DFT results

| crystal | symmetry | system | method | remark | work function [eV] |
|---|---|---|---|---|---|
| tetragonal Ga2 V1 Zn1 (100) | I4̄m2, no. 119 | 7.3 Å film | DFT (LDA) | doubtful: the cells may be in different spin or electronic states, so their differences needn't come from the stated change | 4.2 |
| orthorhombic Ag1 Au1 Cu2 Sn2 (010) | Cmcm, no. 63 | 6.3 Å film | DFT-PBEsol | - | 4.3 |
| cubic Ag1 Mg1 Sn1 (110) | F4̄3m, no. 216 | 9.1 Å film | DFT-HSE06 | - | 4.4 |
| FeRh4Si2 | R-3m | (0001) surface, 6.6 Å film | SOGGA | - | 4.5 |